Calculated properties

MnRh2Ga [Fm-3m], spins up-up-down-down
functional: DFT-LDA
magnetization M: 0.00 μB per atom

tetragonal LaLuAl2O6 [P4/mmm, #123], at 3 gigapascals
functional: SCAN0
computed bandgap energy: 5.77 eV